At the DFT-LDA level, Au1 Nb6 Pd1 (Pm$\bar{3}$) shows an enthalpy of formation of -0.16 eV/atom.
At the vdW-DF-C09 level, MnAu5 (Cmmm) (on the lattice of MnPd5) shows a magnetization M of 0.69 μB per atom.
According to HSE, Y3GaSe2 (Immm) (+2% biaxial strain in the (001) plane) has a computed electronic band gap of 0.00 eV.
According to r²SCAN, C1 V4 (I4$_1$/amd) has an average DOS within approximately ±0.2 eV of the Fermi level of 0.601 states/eV per atom.